{"compound": "polar Pca2₁ HfO₂ containing Sr on 3.12% of cation sites together with compensating O-site vacancies on 1.56% of O sites", "system": "Hf₃₁SrO₆₃ SQS (one configuration), (111) film strained biaxially by -1%, collective polarization reversal, anions crossing the cation planes, Pbcm-mediated", "method": "r²SCAN+rVV10", "volume per cation site (TS) [Å³]": 32.54, "computed bandgap (at the transition state) [eV]": 3.92}
{"compound": "first transition state in the aqueous cleavage of the Si-N bond of Si(CH3)3-NHSiH3 (a cluster model of SiCN) by acid hydrolysis with H3O⁺", "system": "3 further explicit waters, etchant at 1 mol/L, associative path; at this point: Si-O forms", "method": "ωB97M-V/SMD//B3LYP-D4", "Wiberg index of the scissile Si–N bond to the leaving group": 0.50, "intrinsic atomic orbital partial charge on the central silicon atom [e]": 1.47, "IAO charge on the leaving N [e]": -0.92, "WBI(Si–O, forming)": 0.14}
{"compound": "clean monoclinic HfO₂(001) surface", "system": "surface Hf atom (bonded to 6 O, and to O of the adsorbate; 1.1 Å below the adsorbate-free surface's top heavy atom) beside intact adsorbed EtOH, at a coverage of 0.95/nm²", "method": "r²SCAN on r²SCAN+rVV10 geometries", "remark": "the surface is metastable, as it has a lower form; at best metastable, as a reacted form is lower", "Bader atomic charge q(Hf) in the electronic ground state [e]": 2.61, "Bader charge on Hf in the core-hole state, including the charge of the hole [e]": 2.74}
{"compound": "α-cristobalite SiO₂(101) surface with 4.9 single silanol groups per nm²", "system": "Hf atom (in C12H29HfN3; bonded to 3 N, and to 2 O of the surface) of the adsorbed product of the step O-Hf(NEt2)3* + H → O-Hf(NEt2)2(NEtCHMe)* + H2 (earlier: Hf(NEt2)4 binds at O-H and loses NEt2 as HNEt2), at a coverage of 0.61/nm²", "method": "PBEsol ΔSCF on r²SCAN+rVV10 geometries", "remark": "its lab check passed, but had no case like this; its calibration, in a metal, may not carry over; the product may have lower forms; less sure for a transition metal in a compound", "Hf 4f7/2 core-electron binding energy (CEBE) from the adsorbate-free substrate's vacuum level on a scale anchored to one measured line [eV]": 20.51}
{"compound": "Mo(110) with half a monolayer of O adsorbed at three-fold hollows in a (2×1) pattern", "system": "surface Mo atom (bonded to O and 10 Mo, and to S of the adsorbate; 1.1 Å below the adsorbate-free surface's top heavy atom) beside intact adsorbed thiophene, at a coverage of 0.89/nm²", "method": "RPBE ΔSCF on r²SCAN+rVV10 geometries", "remark": "its lab check passed, but had no case like this", "Mo 3d5/2 core-electron binding energy (CEBE) from E_F on a scale anchored to one measured line [eV]": 228.03, "E_B(Mo 3d5/2) − E_B(substrate Mo 3d5/2) [eV]": 0.13}
{"compound": "cubic aluminum", "space_group": "Fm3̄m, No. 225", "system": "freestanding (111) thin film (t = 1.15 nm), 5 ML thick", "method": "PBEsol on rescaled r²SCAN geometries", "remark": "this method missed its lab check on elements' work functions", "work function [eV]": 4.15}
{"compound": "gas-phase reaction AlMeCl2(C2H4) → AlMeCl2 + C2H4", "method": "PBE0-D3(BJ)", "remark": "this method missed its lab check", "bond dissociation enthalpy at 298 K [kJ/mol]": 47.3, "molar reaction entropy Δ_rS_m at 298 K and 1 bar [J/(mol K)]": 136}
{"compound": "In-Ga-Zn oxide (amorphous, 1:1:2 metal atomic ratio)", "system": "O atom (bonded to 1 Ga and 2 Zn; 3.81 Å from the defect) at interstitial H (charge +1; as a hydroxyl; nearest metals Ga at 2.4 Å, Zn at 2.6 Å, Zn at 2.8 Å, Ga at 2.8 Å and In at 3.0 Å)", "method": "r2SCAN", "remark": "such values missed their lab check; a learned potential made the glass", "NQCC C_Q for ¹⁷O [MHz]": 6.21, "quadrupolar asymmetry": 0.76}
{"compound": "Al4Ca", "space_group": "I4/mmm", "system": "0.2 at.% excess Ca", "method": "RPBE + transition-state theory with r²SCAN vibrations", "remark": "the same calculation in r2SCAN missed its lab check on diffusion in compounds; a lower path may exist", "diffusion activation energy Q in the c direction at 300 °C for net transport of entire formula units (not tracer diffusion) [eV]": 2.08, "base-10 logarithm of the formula-unit diffusion coefficient for net, non-tracer transport parallel to c, in cm²/s, at 100 °C": -28.9, "base-10 logarithm of the formula-unit diffusion coefficient for net, non-tracer transport parallel to c, in cm²/s, at 300 °C": -19.1, "base-10 logarithm of the formula-unit diffusion coefficient for net, non-tracer transport parallel to c, in cm²/s, at 400 °C": -16.3}
{"compound": "polar Pca2₁ HfO₂ containing Y on 12.5% of cation sites together with compensating O-site vacancies on 3.12% of O sites", "system": "unstressed, disorder represented by a single Hf₂₈Y₄O₆₂ quasirandom cell", "method": "HSE06", "remark": "not checked against measurements", "bulk modulus K (VRH) [GPa]": 203, "Hill-averaged shear modulus [GPa]": 93}
{"compound": "interstitial O in non-crystalline In₂O₃", "system": "charge -1, with O bonded to In at 2.14 Å, In at 2.15 Å, In at 2.20 Å, In at 2.24 Å", "method": "r2SCAN", "remark": "a learned potential made the glass", "atoms-in-molecules (AIM) charge on that oxygen atom [e]": -1.30}
{"compound": "Ca-doped antipolar orthorhombic Pbca ZrO₂ with 3.12% Ca on the cation sites and 1.56% charge-compensating O vacancies on the O sites", "system": "in-plane lattice fixed to the polar phase's (111) plane at 0% biaxial strain, most stable orientation of this phase, one Zr₃₁CaO₆₃ special quasirandom structure", "method": "r²SCAN+rVV10", "remark": "not checked against measurements", "ΔE relative to the polar Pca2_1 film [meV per formula unit]": -11.0}
{"compound": "diamond cubic silicon", "space_group": "Fd3̄m, No. 227", "system": "silicon-vacancy-assisted migration of silicon-site gallium, path: the lowest for long-range travel, charge 0", "method": "PBEsol", "remark": "the same calculation in r2SCAN missed its lab check", "lowest principal value of the elastic dipole difference, saddle point minus orientation-averaged ground state (positive = expansive) [eV]": -11.8, "middle eigenvalue of ΔP = P_saddle − ⟨P_ground state⟩, with ⟨ ⟩ the average over orientations (positive for lattice expansion) [eV]": -5.2, "highest principal value of the activation elastic dipole tensor (saddle point minus orientation-averaged ground state, positive for expansion) [eV]": 1.9}
{"compound": "GaEt3 adsorbed on bare Rh(111)", "system": "coverage 1.01 per nm², intact", "method": "rev-vdW-DF2", "remark": "the same calculation in r2SCAN+rVV10 missed its lab check; at best metastable, as a reacted form is lower in r2SCAN+rVV10", "adsorption energy, defined as E(adsorbate/surface) − E(surface) − E(free adsorbate) [eV]": -0.78}
{"compound": "non-crystalline silicon oxycarbide containing 9 atom % C but no H (simulation cell Si₄₂C₁₀O₆₄)", "system": "reaction Si-C + NH3 → Si-NH2 + H-C of one molecule with one Si-C bond, attack at Si bearing 3 O and 1 C, at one 1.94 Å bond selected for a low-energy TS, leaving C attached to 4 Si with its other bonds at 106°, 110° and 114° to this one", "method": "r²SCAN+rVV10", "remark": "this method missed its lab check on reaction energies; the glass is a bond-switching model", "ΔE_r with respect to the isolated gas molecule and the empty glass host (exothermic if < 0) [eV]": -0.75}
{"compound": "h-boron nitride", "system": "rhodium replacing boron (Rh_{B}), atoms exchanged with reservoirs of the pure elements", "method": "rev-vdW-DF2 with HSE06 band edges", "remark": "not converged with the cell's size; not checked against measurements", "defect formation energy with E_F halfway between the VBM and CBM [eV]": 7.44, "energetically most favorable charge state, Fermi level halfway between VBM and CBM [e]": 0.00}
{"compound": "individual W ad-atom on W(110) whose topmost layer has one in four atoms replaced by Sn", "method": "RPBE", "remark": "not checked against measurements; the added element's arrangement is assumed", "hopping barrier along the easiest diffusion direction [eV]": 2.168, "E_exch, barrier for swapping with a top-layer atom [eV]": 1.816}
{"compound": "In-Ga-Zn oxide (amorphous, 1:2:1 metal atomic ratio)", "system": "O atom (bonded to 2 Ga and 2 Zn; to 1 Ga and 3 Zn without the defect; 3.84 Å from the defect) at interstitial H (charge +1; as a hydroxyl; nearest metals Zn at 2.3 Å, Ga at 2.5 Å, In at 2.7 Å, Zn at 2.8 Å and Ga at 3.0 Å)", "method": "LAK on r²SCAN geometries", "remark": "such values missed their lab check; a learned potential made the glass; includes a lasting rearrangement of the glass; the sign means little, as η is near 1", "NQCC C_Q for ¹⁷O [MHz]": 2.20}
{"compound": "In–P oxidation by Br₂(aq) in InP modeled as the InCl₂(H₂O)-PH₂ cluster", "system": "multistep oxidation in 1 M etchant with 3 extra explicit solvent waters", "method": "ωB97M-V/SMD//B3LYP-D4", "remark": "this method missed its lab check; rough, as its top isn't a saddle; the metal has fewer neighbors than in many solids, so may react far more easily than its film; the metal may hold too few waters; ωB97M-V's barriers on metals are below measured ones", "electronic part (gas phase) of the Gibbs activation barrier at 25 °C [kJ/mol]": -81.2, "continuum solvation component of the Gibbs free energy barrier at 25 °C [kJ/mol]": 37.4, "ZPE correction to the activation free energy at 25 °C [kJ/mol]": 7.2, "thermal enthalpy term in the activation free energy at 25 °C [kJ/mol]": -1.6, "−TΔS contribution to ΔG‡ at 25 °C [kJ/mol]": 61.7}
{"compound": "In-Ga-Zn oxide (amorphous, 2:1:1 metal atomic ratio)", "system": "O atom (bonded to 2 In and 1 Ga; 3.57 Å from the defect) at an O vacancy (charge +2; the missing O was bonded to 2 In and 1 Zn; nearest metals In at 2.5 Å, In at 2.5 Å, Zn at 2.6 Å, Ga at 2.7 Å and Ga at 3.4 Å)", "method": "HSE06 on r²SCAN geometries", "remark": "such values missed their lab check; a learned potential made the glass", "NQCC C_Q for ¹⁷O [MHz]": 4.20}
{"compound": "O-vacancy defect in a sandwich of Ru(0001), amorphous Al₂O₃ and Ru(0001)", "system": "site in the amorphous Al₂O₃ film with 3 Al bonds, 7.5 Å from the electrode's outermost plane at interface 2, 10.5×10¹³ cm⁻²", "method": "LAK", "remark": "one site in one model; the charge is unsure", "equilibrium defect charge state at the electrode's Fermi level [e]": 2}
{"compound": "reaction of an adsorbed hydrogen atom with TiCl₂* to produce surface-bound TiCl and HCl species on the Si-terminated C49-TiSi₂(021) facet (unit cell with a < c < b)", "method": "optB88-vdW//rev-vdW-DF2", "remark": "the same calculation in rev-vdW-DF2 missed its lab check; only an estimate, as no saddle converged", "E_TS − E_IS, with the reactants adsorbed separately as the initial state [eV]": 1.43}
{"compound": "Si grain boundary diffusion along the Σ9 (221)[11̄0] symmetric tilt boundary in fcc Cu", "method": "PBEsol", "remark": "the same calculation in r2SCAN missed its lab check", "diffusion activation energy along [11̄0], including any defect formation [eV]": 1.13, "diffusion activation energy along [114̄], including any defect formation [eV]": 1.35, "change in diffusion activation energy from bulk to boundary (direction of lowest activation energy) [eV]": -0.73, "E_a,gb(min) − E_a,bulk + ΔE_seg [eV]": -0.96}
{"compound": "amorphous Si₃N₄ with surface densities of 4.3 NH₂ and 4.3 NH per nm²", "system": "aniline adsorbed, supercell area 1.16 nm², p_gas = 10 Pa", "method": "transition-state theory on r²SCAN+rVV10", "remark": "not checked against measurements; one patch of a glass that a learned potential made; the reference surface relaxed to a lower form; the slab has a lower form", "base-10 logarithm of the equilibrium fractional coverage of the intact adsorbate at 250 °C, without reactions": -5.2}
{"compound": "the gas-phase addition MoO2(acac)2 + HCl → MoO(acac)2(OH)Cl", "system": "acac: acetylacetonate", "method": "PW6B95-D3(BJ)//ωB97X-D3(BJ)", "remark": "not checked against measurements", "enthalpy change of the reaction at 298 K [kJ/mol]": 6.5}
{"compound": "the Al-terminated θ-CuAl2(110) / 4 atomic planes of hcp Ru(0001) / Al-terminated θ-CuAl2(110) junction", "system": "listed from the bottom up, matched at 1:3:1 surface cells, strained by up to 3.1%, close-packed rows parallel", "method": "r2SCAN", "remark": "an idealized interface", "interlayer spacing (between the lower CuAl2 and the Ru) [Å]": 1.77, "minimum Al–Ru separation between the underlying CuAl₂ and the Ru film [Å]": 2.45, "minimum Cu–Ru separation between the underlying CuAl₂ and the Ru film [Å]": 2.65}
{"compound": "amorphous Al₂O₃ with 7.2 OH/nm²", "system": "reaction Mo(C6H6)2 → Mo(C6H6)* + C6H6, supercell area 1.11 nm², p_gas = 10 Pa", "method": "transition-state theory on HSE06-D3(BJ)//r²SCAN+rVV10", "remark": "r2SCAN+rVV10 missed its lab check on sticking probabilities; a higher saddle may lie on the way; a lower path may exist; a structure isn't fully relaxed; an upper limit; one patch of a glass that a learned potential made; other bonds change too; the slab has a lower form", "log₁₀ of the net reaction rate per surface site (s⁻¹) at 150 °C, side reactions ignored": -9.1, "log₁₀ of the net reaction rate per surface site (s⁻¹) at 250 °C, side reactions ignored": -7.2, "log₁₀ of the net reaction rate per surface site (s⁻¹) at 350 °C, side reactions ignored": -5.9, "log₁₀ of the net reaction rate per surface site (s⁻¹) at 450 °C, side reactions ignored": -4.9}
{"compound": "hexagonal zinc", "space_group": "P6₃/mmc, No. 194", "system": "mode I cleavage on (101̄0), interlayer spacing 1.51 Å at the cleavage plane", "method": "r2SCAN", "energy per unit area to pull the two half-crystals rigidly apart by 0.15 Å [J m⁻²]": 0.078, "energy per unit area to pull the two half-crystals rigidly apart by 0.3 Å [J m⁻²]": 0.263, "energy per unit area to pull the two half-crystals rigidly apart by 0.45 Å [J m⁻²]": 0.493, "energy per unit area to pull the two half-crystals rigidly apart by 0.53 Å [J m⁻²]": 0.617, "energy per unit area to pull the two half-crystals rigidly apart by 0.6 Å [J m⁻²]": 0.727, "energy per unit area to pull the two half-crystals rigidly apart by 0.8 Å [J m⁻²]": 1.015}
{"compound": "anatase titanium dioxide", "space_group": "I4₁/amd, No. 141", "system": "aluminum–vacancy defect pair (Al_{Ti}–Va_{O}), ground-state configuration in each charge state", "method": "HSE06", "remark": "not checked against measurements", "relaxation volume for q = +1, E_F at the VBM [Å³]": 4.9, "relaxation volume (charge state +1, electron reservoir at the CBM) [Å³]": 4.7, "dE_f/dε_∥ ((001) biaxial strain, tension positive, charge state +1, E_F = E_VBM) [meV/%]": -18, "rate of change of the formation energy with uniaxial-stress tensile strain along [100], q = +1, Fermi energy at the valence band edge, lowest value over orientations [meV/%]": -92, "strain coefficient of the formation energy (tension positive) for uniaxial loading along [100] with free lateral relaxation, most positive over orientations, charge +1, Fermi level at E_V [meV/%]": 78}
{"compound": "monoclinic zirconium dioxide", "system": "magnesium replacing zirconium (Mg_{Zr}), [defect] = 1×10²⁰ cm⁻³, q = -2, ignoring scattering from mobile carriers", "method": "PBEsol (partly with r²SCAN force constants) + T-matrix and Boltzmann transport", "remark": "the same calculation in r2SCAN missed its lab check on dopants that give free carriers; the defect's scattering is probably a little low; the host's anharmonic force constants fit less well than usual", "average rate of phonon scattering by defects at 1.5 THz from bond-stiffness changes alone [ns⁻¹]": 5.0, "average rate of phonon scattering by defects at 2 THz from bond-stiffness changes alone [ns⁻¹]": 23, "average rate of phonon scattering by defects at 3 THz from bond-stiffness changes alone [ns⁻¹]": 110, "average rate of phonon scattering by defects at 4 THz from bond-stiffness changes alone [ns⁻¹]": 110, "average rate of phonon scattering by defects at 6 THz from bond-stiffness changes alone [ns⁻¹]": 100, "average rate of phonon scattering by defects at 8 THz from bond-stiffness changes alone [ns⁻¹]": 120}
{"compound": "NF₃ on clean Si₀.₅Ge₀.₅(100)-p(2×2) with buckled dimers", "system": "coverage 0.82 per nm², reacted: split into NF (on Ge and Si), F (on Si) and F (on Ge), 2 F-N bonds opened", "method": "HSE06-D3//r²SCAN+rVV10", "remark": "the same calculation in r2SCAN+rVV10 missed its lab check; one random arrangement of the alloy; other products may be lower", "ΔE_ads, reactive, from the gas phase (exothermic < 0) [eV]": -7.53}
{"compound": "cubic yttria", "system": "aluminum–silicon defect pair (Al_{Y}–Si_{Y}), charge -1, C1 symmetry, local vibrational mode: the 3rd highest of 5 found about its light atoms, mainly a stretch of O-Al", "method": "PBEsol at r²SCAN's lattice", "remark": "its lab check passed, but had no case like this; the structure may be metastable in r2SCAN", "ω_harm [1/cm]": 638}